Task: estimate the HSE06 with spin-orbit coupling where it matters, at 300 K result for chalcopyrite BeGeAs2.
Answer: density-of-states mass of the holes in HSE06 0.42 mₑ